DFT results

Within DD-PBE0 on HSE06 geometries, the Mn(Ga)-Sc(Ga) associate in wurtzite gallium nitride in #186 (charge 0, spin 2, about Cs symmetry, nucleus: Ga with 4 N at 1.93 to 1.96 Å, 3.22 Å from the atom with the most spin, mean of 2 alike) is found to have a ⁶⁹Ga quadrupole coupling constant of -7.03 MHz and a Voronoi spin population of the atom of 0.012 electrons.
Within r2SCAN on HSE06 geometries, the Ca(Ga)-Sn(Ga) associate in beta-gallium(III) oxide in #12 (charge +1, spin 1/2, on the Ga site with 6 O at a mean 2.00 Å and the Ga site with 6 O at a mean 2.00 Å, about C1 symmetry, nucleus: Ga with 4 O at 1.81 to 1.90 Å, 1.9 Å from the atom with the most spin) is found to have a ⁶⁹Ga quadrupole coupling constant of 31.9 MHz and a Voronoi spin population of the atom of -0.006 electrons.